Computed values

Task: estimate the DFT (LDA) result for SrCa2AsBr3 (P4/mmm).
Answer: bulk modulus 41 GPa

Task: estimate the WC result for cubic tin lead fluoride SnPb<sub>3</sub>F<sub>8</sub> (Pm-3m, no. 221) (remark: doubtful: it includes the strain energy of another functional's geometry).
Answer: energy of mixing from PbF2 and SnF2 in the Fm-3m structure 0.414 meV/atom